low-density non-crystalline InGaZnO₄ (mass density 5.24 g/cm³), In atom (bonded to 5 O at 2.06 to 2.36 Å), defect-free, quenched sample 3; HSE06 on r2SCAN geometries (remark: such values missed their lab check, which had only other elements; a learned potential made the glass); ¹¹⁵In quadrupole coupling C_Q (eQV_zz/h) 224 MHz